Simulation summary

## F_O in amorphous Ga-Zn oxide (Ga:Zn = 2:1), charge -1, as a fluoride ion, with two electrons trapped near it, with F bonded to Zn at 1.98 Å, Ga at 2.06 Å, Ga at 2.12 Å
r2SCAN meta-GGA results
remark: a learned potential made the glass; the ion has left its site, so it's more like an interstitial near a neutral vacancy
wavenumber of the highest harmonic normal mode of the defect in a frozen host: 450 1/cm
net atomic charge of that F from Bader analysis: -0.80 e

## a-In-Ga-O (In:Ga = 2:1) containing an F_i defect, charge -1, as a fluoride ion, with F bonded to Ga at 1.87 Å, In at 2.24 Å
r2SCAN meta-GGA results
remark: a learned potential made the glass
wavenumber of the highest harmonic normal mode of the defect in a frozen host: 458 1/cm
net atomic charge of that F from Bader analysis: -0.80 e

## single F-for-O substitution in an amorphous oxide with cation composition In:Ga:Zn = 3:1:2, charge +1, as a fluoride ion, with F bonded to Zn at 2.10 Å, In at 2.15 Å, In at 2.29 Å
r2SCAN meta-GGA results
remark: a learned potential made the glass
wavenumber of the highest harmonic normal mode of the defect in a frozen host: 389 1/cm
net atomic charge of that F from Bader analysis: -0.80 e

## F on O's site in amorphous In-Ga-Zn oxide (In:Ga:Zn = 5:1:3), charge +1, as a fluoride ion, with F bonded to Ga at 2.00 Å, In at 2.39 Å, In at 2.47 Å
r2SCAN meta-GGA results
remark: a learned potential made the glass
wavenumber of the highest harmonic normal mode of the defect in a frozen host: 326 1/cm
net atomic charge of that F from Bader analysis: -0.81 e

## substitutional N at the O site in amorphous InGaZnO₄, charge -1, as a nitride ion, with N bonded to Ga at 1.86 Å, Zn at 1.98 Å, In at 2.13 Å, In at 2.25 Å
r2SCAN meta-GGA results
remark: a learned potential made the glass
wavenumber of the highest harmonic normal mode of the defect in a frozen host: 707 1/cm
net atomic charge of that N from Bader analysis: -1.56 e

## a-In-Ga-O (In:Ga = 1:1) containing an Cl_i defect, charge -1, as a chloride ion, with Cl bonded to Ga at 2.51 Å, In at 2.74 Å, In at 2.79 Å
r2SCAN meta-GGA results
remark: a learned potential made the glass
wavenumber of the highest harmonic normal mode of the defect in a frozen host: 258 1/cm
net atomic charge of that Cl from Bader analysis: -0.70 e

## single F-for-O substitution in an amorphous oxide with cation composition In:Ga:Zn = 3:2:1, charge -1, as a fluoride ion, with two electrons trapped near it, with F bonded to In at 2.19 Å, Ga at 2.19 Å, In at 2.26 Å
r2SCAN meta-GGA results
remark: a learned potential made the glass; in a larger cell the conduction band may take its electrons
wavenumber of the highest harmonic normal mode of the defect in a frozen host: 332 1/cm
net atomic charge of that F from Bader analysis: -0.82 e

## interstitial F in amorphous In-Ga-Zn oxide (In:Ga:Zn = 2:1:2), charge -1, as a fluoride ion, with F bonded to Ga at 2.09 Å, Zn at 2.10 Å, In at 2.35 Å
r2SCAN meta-GGA results
remark: a learned potential made the glass
wavenumber of the highest harmonic normal mode of the defect in a frozen host: 377 1/cm
net atomic charge of that F from Bader analysis: -0.82 e